Computed values

Crystal	Space group	Functional	Remark	Hole effective mass (harmonic mean over directions) [m₀]
cubic NaBaAs	F4̄3m, cubic	MS2	doubtful	1.177
rhombohedral AgRhSe₂	R3m, rhombohedral	TASK	doubtful	0.561